With hybrid DFT (HSE06), we obtain for a regular Ge-Ge bond with added 2 H near the interface of GeO2 on Ge(001) (model 2) (0.0 Å into the Ge from interface 1) (remark: one site in one model; the defect moves or rebonds away from this site; not checked against measurements) a binding energy (positive if bound) relative to 2 free H atoms (charge 0 before and after) of 4.75 eV, a binding energy (positive if bound) relative to 2 free H atoms (Fermi level at the VBM of Ge) of 4.75 eV, a binding energy (positive if bound) relative to 2 free H atoms (Fermi level at mid-gap of Ge) of 4.75 eV and a binding energy (positive if bound) relative to 2 free H atoms (Fermi level at the CBM of Ge) of 4.75 eV.
With r²SCAN+rVV10, we obtain for the reaction O-H* + O-Zr(C5H5)(NMe2)2* → (O)2Zr(C5H5)(NMe2)* + HNMe2 (later ligand exchange; following O-H* + ZrCp(NMe2)3 → O-Zr(C5H5)(NMe2)2* + HNMe2; the grafted Zr is bonded to two O of the surface) on hydroxylated monoclinic HfO2(-111), with 2.3 terminal OH and 2.3 bridging OH per nm² (1.31 nm² cell) (remark: this method missed its lab check on barriers; a higher saddle may lie on the way) an activation barrier of 1.22 eV, a reverse barrier (from the adsorbed products) of 0.40 eV and an overall barrier (largest rise from any state to a later one, desorption included) of 1.45 eV.
Calculations on gaseous RhCp(CO)(thf) (name: carbonyl(cyclopentadienyl)(tetrahydrofuran)rhodium) with ωB97X-D3(BJ) yield a Hirshfeld charge on the Rh atom of 0.17 e, a Hirshfeld charge on the cyclopentadienyl ligand of -0.18 e, a Hirshfeld charge on the carbonyl ligand of -0.18 e and a Hirshfeld charge on the tetrahydrofuran ligand of 0.19 e.
Calculations on an F atom (in F3S; bonded to S; F-S 1.56 Å; one of 2 alike) of reacted SF4 (split into F3S (on O) and F (on Al)) on clean (0001) face of Al2O3 in the alpha phase (coverage 0.73 per nm²) with PBEsol ΔSCF on r²SCAN+rVV10 geometries (remark: not checked against measurements; other products may be lower; less sure, as electrons probably drifted into a level that the hole pulls down) yield a core-level F 1s binding-energy shift (relative to F bonded to S in gaseous SF4, a mean over 4 such atoms) of -1.00 eV.
Calculations on Al(C2H5)3* → Al(C2H5)2* + C2H5* on I-precovered, Al-terminated Al3Ta(110) (5.0 I/nm²) (1.4 nm² cell) with RPBE//rev-vdW-DF2 (remark: an adsorbed state may be short-lived; the saddle has no imaginary mode on a rigid slab; the reactant is unbound in this method, so this means little) yield an activation barrier from the adsorbed reactant of 0.73 eV.
Calculations on a surface O atom (bonded to H and 2 Zn; donating an H bond to O; 0.2 Å above the adsorbate-free surface's top heavy atom) beside the adsorbed product of the step O-ZnEt* + H2O2 → O-Zn(OEt)* + H2O (earlier: ZnEt2 binds at O-H and loses Et as C2H6) on hydroxylated w-ZnO(0001) with a bridging OH coverage of 5.6 nm⁻² (coverage 0.92 per nm²) with r²SCAN+rVV10 (remark: the slab has an unscreened polarization field; the product may have lower forms) yield a bond length O-H of 0.99 Å, a bond length O-Zn of 2.01 Å and a hydrogen-bond length from H to its acceptor (donated to O) of 1.87 Å.
Calculations on the aqueous cleavage of the Si-O bond of Si(OH)3-OGe(OH)3 (a cluster model of SiGe's oxide) by F⁻ with NH4⁺ (3 further explicit waters, etchant at 1 mol/L, its parts already together, associative path) with ωB97M-V/SMD//B3LYP-D4 (remark: this method missed its lab check) yield a gas-phase electronic part of the Gibbs energy barrier at 25 °C of -34.5 kJ/mol, a continuum solvation part of the Gibbs energy barrier at 25 °C of 4.4 kJ/mol, a zero-point part of the Gibbs energy barrier at 25 °C of 12.5 kJ/mol, a thermal enthalpy part of the Gibbs energy barrier at 25 °C of -3.0 kJ/mol and an entropic (-TΔS) part of the Gibbs energy barrier at 25 °C of 62.2 kJ/mol.
Calculations on a C atom (bonded to 3 H and C; one of 2 alike) of intact adsorbed AlMe2(OiPr) on NH2- and H-passivated Si(100)-2×1 (one of each per dimer, NH2 lining one side of the row and H the other) (coverage 0.85 per nm²) with r²SCAN ΔSCF on r²SCAN+rVV10 geometries (remark: its lab check passed, but had no case like this) yield a core-level C 1s binding energy (from the vacuum level of the adsorbate-free surface, calibrated to one measured line) of 288.78 eV.
Calculations on the reaction N2H4* → 2 NH2* on Mo(321) precovered with 2.7 CH2CHCH2 per nm² (1.11 nm² cell) with r²SCAN+rVV10//rev-vdW-DF2 (remark: the same calculation in rev-vdW-DF2 missed its lab check on clean surfaces' barriers; the layer rearranges into a higher form than its reference, and a lower one may exist) yield an activation barrier from the adsorbed reactant of 0.15 eV.
Calculations on the dissociation of adsorbed CH3CH2CH2CH3 into adsorbed CH3CH2CH2CH2 and H on Rh(100) with r²SCAN+rVV10//rev-vdW-DF2 (remark: not checked against measurements) yield a reaction energy (each species adsorbed separately) of -0.15 eV.
With DFT (r2SCAN), we obtain for an O atom (bonded to 1 In and 3 Zn; 1.57 Å from the defect) at an O vacancy (charge +2; the missing O was bonded to 2 In and 2 Zn; nearest metals Zn at 1.7 Å, In at 2.2 Å, In at 2.3 Å, Zn at 2.9 Å and Zn at 3.2 Å) in amorphous In-Zn oxide (In:Zn = 1:2) (remark: such values missed their lab check; a learned potential made the glass) a quadrupole coupling C_Q of ¹⁷O of 1.77 MHz and a field-gradient asymmetry η of 0.18.
With DFT (r2SCAN), we obtain for Fe on Si's site in 3C-SiC [F-43m] (charge +2, 2 unpaired electrons) a displacement of Fe from the lattice site of 0.00 Å.
With transition-state theory with Eckart tunneling on PBE0-D3(BJ)//ωB97X-D3(BJ), we obtain for the gas-phase formation of Mo(NH2NH)Br3 and HBr from MoBr4 and N2H4 by protonolysis (remark: the same calculation in ωB97M-V missed its lab check on rates; overstated, as the saddle lies below the reactants) a log10 of the rate constant in cm³ molecule⁻¹ s⁻¹ (100 °C, high-pressure limit) of -12.4, a log10 of the rate constant in cm³ molecule⁻¹ s⁻¹ (200 °C, high-pressure limit) of -12.7, a log10 of the rate constant in cm³ molecule⁻¹ s⁻¹ (300 °C, high-pressure limit) of -12.8 and a log10 of the rate constant in cm³ molecule⁻¹ s⁻¹ (400 °C, high-pressure limit) of -12.9.
With r²SCAN+rVV10, we obtain for the etch step (*N)SiF3 + HF(g) → *NH + SiF4(g) (HF breaking the last Si-N back bond; once the site has reacted with 2 HF) on amorphous Si3N4 with 4.3 NH2 and 4.3 NH per nm² (at the Si that starts bonded to F at 1.58, F at 1.58, F at 1.58 and N at 1.67 Å, whose 1.67 Å bond breaks, 1.16 nm² cell) (remark: not checked against measurements; one patch of a glass that a learned potential made; one site of one small amorphous model; the surface is metastable, as it has a lower form) an adsorption energy before reaction (negative if bound) of -0.85 eV.
With optB88-vdW//rev-vdW-DF2, we obtain for the reaction Rh(CH2CHCH2)(CO)2* → Rh(CH2CHCH2)(CO)* + CO* on Si-terminated MnP-type RhSi(011) (axes b < a < c) precovered with 7.6 I per nm² (1.58 nm² cell) (remark: the same calculation in rev-vdW-DF2 missed its lab check on clean surfaces' barriers; an adsorbed state may be short-lived) an activation barrier from the adsorbed reactant of 1.09 eV.
Calculations on the Si impurity in a Σ7 [-111](321) symmetric tilt boundary of FCC Cu (1.05 solute atoms per nm²) with DFT (r2SCAN) (remark: this method missed its lab check) yield a segregation energy from its most stable site in bulk Cu (negative if bound) (most stable site) of -0.39 eV.
Calculations on a Cr-on-Ti substitution in anatase (TiO2) (charge 0, spin 1, about C2v symmetry, nucleus: Ti with 6 O at 1.94 to 1.98 Å, 3.75 Å from the atom with the most spin, mean of 2 alike) with PBEsol on HSE06 geometries (remark: not checked against measurements) yield a quadrupole coupling eQVzz/h of ⁴⁷Ti of 9.46 MHz.
Calculations on In–P bond cleavage in In(OH)2(H2O)-PH2 (a cluster model of InP) by OH⁻ in aqueous solution (1 further explicit water, etchant at 1 mol/L, hydrolysis) with B3LYP-D4/C-PCM (remark: this method missed its lab check; the metal has fewer neighbors than in many solids, so may react far more easily than its film; the metal may hold too few waters; with so few waters the barrier may be far off; ωB97M-V's barriers on metals are below measured ones) yield a Gibbs energy rise at 25 °C (between the two points that set ωB97M-V's barrier) of 129.0 kJ/mol.
Calculations on SiHCl3(ads) → SiHCl2(ads) + Cl(ads) on NbSi2(10-12) (Si termination, Si precoverage 13.7 nm⁻²) (1.53 nm² cell) with harmonic transition-state theory on rev-vdW-DF2 (remark: this method missed its lab check on clean surfaces' barriers; the surface itself rearranges; the layer has a lower arrangement that the search missed) yield a log10 of the backward rate constant in s⁻¹ (300 °C, per site at unit coverages) of -3.1.
With r²SCAN on HSE06 geometries, we obtain for a vacancy–Ga defect pair (Va_Al–Ga_Al) in wurtzite AlN [P6_3mc, no. 186] (charge -1, spin 1, about C1 symmetry, nucleus: N with 3 Al at 1.80 to 1.82 Å, 3.45 Å from the atom with the most spin) a quadrupole coupling eQVzz/h of ¹⁴N of 0.58 MHz and a net spin on the atom (in its Voronoi cell) of 0.130 electrons.
Calculations on V_O near the Al2O3/4H-SiC(0001) interface (3.4 Å into the amorphous Al2O3 from interface 1, the Si face, (0001), of 4H-SiC against Al2O3, total charge +1, reaction: H in the O vacancy → the vacancy + H on a nearby anion) with HSE06 + transition-state theory with a kT/h prefactor (remark: one path at one site in one model; may include a change elsewhere in the stack; more than one step, with one saddle converged; the products have a lower arrangement; not checked against measurements) yield a log10 of the zero-point-corrected reverse rate per second (at 125 °C) of -2.1 and a log10 of the zero-point-corrected reverse rate per second (at 400 °C) of 4.3.
With r²SCAN+rVV10, we obtain for polar orthorhombic HfO2 (space group 29) with a cation-site Ce fraction of 12.5% ((111) film at 0% biaxial strain, one quasi-random Hf28Ce4O64 cell, uniform polarization reversal with oxygen crossing the cation planes, through Pbcm) a volume per cation site (at the transition state) of 33.56 Å³ and a computed band gap (at the transition state) of 2.22 eV.
Calculations on an interstitial B atom in 3R-MoS2 [R3m, no. 160] with DD-RSH-CAM yield a distance from the B atom to its nearest neighbour, S (charge -2) of 1.70 Å.
Calculations on the reaction C(CH3)3* → H* + CH2C(CH3)2(g) (β-hydride elimination; the group's β H atom goes to the As atom that bore the alkyl) at two atoms of one trimer (As-C(CH3)3 and bare As) on otherwise clean GaAs(111)B-2×2 (1.66 nm² cell) with transition-state theory on r²SCAN+rVV10 (remark: not checked against measurements; other bonds change too) yield a log10 of the rate constant of crossing the barrier in s⁻¹ (from the start of the path, 400 °C) of 6.0, a log10 of the rate constant of crossing the barrier in s⁻¹ (from the start of the path, 550 °C) of 7.6 and a log10 of the rate constant of crossing the barrier in s⁻¹ (from the start of the path, 700 °C) of 8.7.
Calculations on an In atom (with a share of the trapped electrons; neighbours O at 2.11, 2.12, 2.24 and 2.39 Å; nearest metal Ga at 2.65 Å; 3.33 Å from the defect) at interstitial H (charge -1; as a hydroxyl; nearest metals In at 2.4 Å, Ga at 2.4 Å, In at 2.6 Å, In at 2.6 Å and In at 3.1 Å) in indium gallium oxide (amorphous, 2 In per 1 Ga) with HSE06 on r²SCAN geometries (remark: such values missed their lab check, which had only other elements; a learned potential made the glass; metals trap two of the electrons, and in HSE06 such forms are almost never as stable as charge +1; includes a lasting rearrangement of the glass; the sign means little, as η is near 1) yield a quadrupole coupling C_Q of ¹¹⁵In of -350 MHz and a field-gradient asymmetry η of 1.
With harmonic transition-state theory on optB88-vdW//rev-vdW-DF2, we obtain for the reaction Ru(EtCp)(dmpd)* → Ru(cyclo[C(CH2CH3)CCHCHCH])(dmpd)* + H* on Ru(10-15) (dmpd: 2,4-dimethylpentadienyl) (remark: the same calculation in rev-vdW-DF2 missed its lab check on barriers; an adsorbate's ring lies on the surface, and has nearly left its metal; the barrier may be far too high, as the path may not begin at the reactant's lowest pose; no saddle, as the path falls straight to the products) a log10 of the backward rate constant in s⁻¹ (300 °C, per site at unit coverages) of -3.0.
With HSE06 on r²SCAN+rVV10 geometries, we obtain for a slab model of the orthorhombic Pca21 Hf0.5Zr0.5O2 (101) surface (free-standing, 8 cation layers) (polar axis c, Hf and Zr in alternate planes, with 1 × (Cl⁻ added on the positive face and H⁺ added on the negative face) per 37 Å² cell) (remark: not checked against measurements; the bare film is only metastable; sensitive to the arrangement of H) a change in ionisation energy from the bare film (from the bulk band edge, mean of both faces) of 0.09 eV.
Calculations on the gas-phase abstraction Rh(Me-amd)(CO)2 + Br → Rh(CH3NC(CH3)NCH2)(CO)2 + HBr (Me-amd: N,N'-dimethylacetamidinate) with ωB97M-V//ωB97X-D3(BJ) (remark: this method missed its lab check on transition metals' reaction enthalpies) yield a reaction enthalpy at 298 K of -1.2 kJ/mol, a Gibbs energy of reaction at 100 °C and 1 bar of -8.0 kJ/mol, a Gibbs energy of reaction at 200 °C and 1 bar of -10.3 kJ/mol, a Gibbs energy of reaction at 300 °C and 1 bar of -12.8 kJ/mol and a Gibbs energy of reaction at 400 °C and 1 bar of -15.4 kJ/mol.
With LAK on r²SCAN geometries, we obtain for an O atom (bonded to 3 In and 1 Zn; 3.25 Å from the defect) at interstitial H (charge -1; as a hydroxyl; nearest metals Zn at 2.3 Å, Zn at 2.4 Å, Zn at 2.7 Å, In at 2.7 Å and In at 3.0 Å) in amorphous In-Zn oxide (In:Zn = 2:1) (remark: such values missed their lab check; a learned potential made the glass; it may ionize in a larger cell; metals trap two of the electrons, and in HSE06 such forms are almost never as stable as charge +1; the sign means little, as η is near 1) a quadrupole coupling C_Q of ¹⁷O of 1.90 MHz.
Calculations on a surface Ir atom (bonded to O and 9 Ir, and to N of the adsorbate; 1.1 Å below the adsorbate-free surface's top heavy atom; one of 2 alike) beside intact adsorbed NH on Ir(111) with a quarter monolayer of O adsorbed at fcc hollows in a (2×2) pattern (coverage 0.98 per nm²) with r²SCAN ΔSCF on r²SCAN+rVV10 geometries yield a core-level Ir 4f7/2 binding energy (from the Fermi level, calibrated to one measured line) of 61.03 eV, a core-level Ir 4f7/2 binding-energy shift (relative to the substrate's own line) of 0.22 eV, an initial-state part of the Ir 4f7/2 shift (relative to the substrate's own line) of 0.13 eV and a final-state (screening) part of the Ir 4f7/2 shift (relative to the substrate's own line) of 0.09 eV.
With rev-vdW-DF2, we obtain for an adlayer of NiCp on Al-terminated Ni2Al3(10-11) (1.21 nm² cell) a work function (3.3 per nm²) of 3.58 eV, a mean Bader charge per adsorbate (3.3 per nm²) of -1.53 e, a work function (4.1 per nm²) of 4.22 eV and a mean Bader charge per adsorbate (4.1 per nm²) of -1.52 e.
With LAK ΔSCF on r²SCAN geometries, we obtain for a Zn atom (neighbours O at 1.93, 2.01, 2.04, 2.16 and 2.26 Å; nearest metal Zn at 2.84 Å; 2.36 Å from the defect) at interstitial H (charge +1; as a hydroxyl; nearest metals Zn at 2.4 Å, In at 2.6 Å, Zn at 2.7 Å, In at 2.7 Å and In at 2.8 Å) in indium zinc oxide (amorphous, 5 In per 1 Zn) (remark: not checked against measurements; a learned potential made the glass; without the cell's charged background, about 0.2 eV higher per unit of positive charge) a core-level Zn 2p binding-energy shift (relative to its element's mean in the defect-free film) of 0.38 eV.